Computed values

AM05 predicts that Al5As2Sb3 (space group R3m) (remark: doubtful: it includes the strain energy of another functional's geometry) has an enthalpy of formation of -0.17 eV atom⁻¹.
r²SCAN gives CaNaP (space group F-43m, no. 216) an enthalpy of formation of -0.99 eV atom⁻¹.